Computed values

Calculations on cubic ordered Ta0.5Nb0.5 in Fd-3m with HSE06 yield a density of states within about 0.2 eV of the Fermi energy of 1.128 states/eV per atom and a Fermi velocity averaged over the Fermi surface of 6.493 10⁵ m/s.

Calculations on tetragonal NaAlTe2 in P-4m2 with PBEsol yield a stiffness matrix element C44 of 0.05 GPa.

With PET-OMat-S (machine-learned potential), we obtain for tetragonal Sc3Ru2Ga in P4/mmm an average volume per atom of 17.4 Å3/atom.

With mTASK, we obtain for monoclinic Cu2InGaW4O16 in C2 a computed band gap of 1.12 eV.